VB3 [R-3m] was studied in PET-OMAD-S (machine-learned potential) (remark: without LO-TO splitting), where its highest-frequency Γ mode without LO–TO splitting equals 978 cm-1.